Calculated properties

According to r²SCAN, Pt4NiAl4Co (space group Amm2, No. 38) (remark: doubtful: the cell and its end members may not have kept one structure) has an energy of mixing from Pt4NiAl5 and Pt4NiCo5 in the Cmmm structure of -36.47 meV/atom.